First-principles data

- NaBa2RuO6 (Fm-3m): HSE06 hybrid DFT net magnetic moment μ 0.10 Bohr magnetons per atom
- tetragonal PtCoFe2(1 0 0) surface (I-4m2, no. 119), 7.2 Å film: BEEF-vdW net magnetic moment μ 1.95 Bohr magnetons per atom
- orthorhombic CrRuO4 (Cmmm, no. 65): GGA-PBEsol net magnetic moment μ 0.33 Bohr magnetons per atom
- Fe2Ir2O7 (Fd-3m): DFT-LDA (remark: not the ground state) net magnetic moment μ 0.66 Bohr magnetons per atom
- trigonal Al4GaFe7(10-10) surface (P-3m1, no. 164), 3.5 Å film: r2SCAN meta-GGA net magnetic moment μ 1.48 Bohr magnetons per atom
- L21 AlCo2Nb: HSE06 hybrid DFT net magnetic moment μ 0.50 Bohr magnetons per atom [expt.: saturation moment per atom = 0.338 μB (L2_1)]
- orthorhombic Pd6Fe2V (Fmmm, no. 69): GGA-PBEsol (remark: doubtful) net magnetic moment μ 0.60 Bohr magnetons per atom
- orthorhombic Fe3B(0 1 0) surface (Pnma, no. 62), 16.3 Å film: HSE06 hybrid DFT net magnetic moment μ 1.97 Bohr magnetons per atom